Simulation summary

* polar orthorhombic (Pca21) Hf0.5Zr0.5O2 with La on 6.25% of the cation sites, compensating vacancies on 1.56% of the O sites and uncompensated vacancies on 3.12% of the O sites, stress-free, one quasi-random Hf15Zr15La2O61 cell, uniform polarization reversal through the tetragonal structure: r2SCAN (remark: not checked against measurements; the tetragonal structure is distorted) energy of the reversed state relative to the start, with the dopants left in place 49.6 meV per formula unit, spontaneous polarization (half the charge switched along c) 42.4 μC/cm²
* polar orthorhombic (Pca21) ZrO2 with Lu on 6.25% of the cation sites and compensating vacancies on 1.56% of the O sites, (001) film at +2% biaxial strain, one quasi-random Zr30Lu2O63 cell, uniform polarization reversal with the polar and spacer layers swapping roles: LDA (remark: not checked against measurements) energy of the reversed state relative to the start, with the dopants left in place 9.3 meV per formula unit, spontaneous polarization (half the charge switched along c) 45.9 μC/cm²